Calculated properties

columbite MgNb₂O₆ by r²SCAN => largest eigenvalue of κ_lat (r2SCAN, phonon BTE, T = 600 K) 4.34 W/(m·K)
GaP, temperature: 600 by r²SCAN => largest eigenvalue of κ_lat (r2SCAN, phonon BTE, T = 600 K) 42.35 W/(m·K), direction-averaged phonon thermal conductivity of the isotopically pure crystal at 600 K from the Boltzmann transport equation with r2SCAN 44.12 W/(m·K), fractional four-phonon contribution to the inverse lifetime of heat-carrying phonons at 600 K from Boltzmann transport theory at the r2SCAN level 27.3 %, Λ at κ_cum/κ_L = 0.5 (r2SCAN phonon BTE, 600 K) 272.8 nm, lattice thermal conductivity κ_a at 600 K from r2SCAN BTE calculations 42.35 W/(m·K), lattice contribution to the thermal conductivity along b at 600 K (Boltzmann transport, r2SCAN meta-GGA) 42.35 W/(m·K)
SnSe2 (space group Fd-3m), temperature: 600 by r²SCAN => largest eigenvalue of κ_lat (r2SCAN, phonon BTE, T = 600 K) 1.87 W/(m·K), direction-averaged phonon thermal conductivity of the isotopically pure crystal at 600 K from the Boltzmann transport equation with r2SCAN 1.88 W/(m·K), fractional four-phonon contribution to the inverse lifetime of heat-carrying phonons at 600 K from Boltzmann transport theory at the r2SCAN level 8.9 %, Λ at κ_cum/κ_L = 0.5 (r2SCAN phonon BTE, 600 K) 30.0 nm, lattice thermal conductivity κ_a at 600 K from r2SCAN BTE calculations 1.87 W/(m·K), lattice contribution to the thermal conductivity along b at 600 K (Boltzmann transport, r2SCAN meta-GGA) 1.87 W/(m·K)
normal spinel MgAl₂O₄ by r²SCAN => largest eigenvalue of κ_lat (r2SCAN, phonon BTE, T = 600 K) 15.44 W/(m·K)
Mg₃MoO₆ (space group R3) by r²SCAN => largest eigenvalue of κ_lat (r2SCAN, phonon BTE, T = 600 K) 3.57 W/(m·K)
MgSc₂O₄ (space group Fd-3m) by r²SCAN => largest eigenvalue of κ_lat (r2SCAN, phonon BTE, T = 600 K) 10.25 W/(m·K)
CF-type CaAl₂O₄ by r²SCAN => largest eigenvalue of κ_lat (r2SCAN, phonon BTE, T = 600 K) 10.53 W/(m·K)
zircon (ZrSiO₄) by r²SCAN => largest eigenvalue of κ_lat (r2SCAN, phonon BTE, T = 600 K) 11.40 W/(m·K)